Computed values

compound & symmetry & functional & calculated smallest valence-to-conduction band gap at the same k-point [eV] \\
\hline
Na2CdO2 & I4/mmm & PBEsol+D3 & 1.346 \\